DFT results

rhombohedral NiTeS2 (R-3m, rhombohedral), (11-20) face, 6.8 Å film by DFT (LDA) → work function 5.45 eV
Fe5Co6Al, slab model of the (001) surface, about 12 Å thick ({110} on the underlying cubic axes), with Cu for the outermost Co by DFT-PBEsol → work function 4.98 eV
Zr4Zn6Al3Sn3 (Fmmm) by DFT (LDA) → density of states within about 0.4 eV of the Fermi level 0.308 states/eV per atom
cubic Sc7In (Fm-3m, cubic), neutral In-on-Sc antisite (next to 2 In and 10 Sc), 32-atom cell by DFT-PBEsol → density of states within about 0.4 eV of the Fermi level 1.526 states/eV per atom